formula, space group, case, method, result
gas-phase reaction SnH3Br → SnH3 + Br, -, -, PBE0-D3(BJ), bond dissociation enthalpy at 298 K 331.0 kJ/mol; reaction entropy at 298 K and 1 bar 127 J/(mol K)
Ta, Im-3m, In on Ta's site, r2SCAN + defect scattering theory, residual resistivity in the dilute limit 6.29 μΩ cm per at.%
"non-polar orthorhombic (Pbcn) HfO2 with Gd on 6.25% of the cation sites, Sc on 6.25% of the cation sites and compensating vacancies on 3.12% of the O sites", -, "stress-free, one quasi-random Hf28Gd2Sc2O62 cell", r2SCAN+rVV10, effective coordination number of O 2.9; mean bond length of O 2.083 Å
gaseous GaMe2(nPr), -, name: dimethyl(propyl)gallium, ωB97M-V//ωB97X-D3(BJ), vertical ionization energy 9.05 eV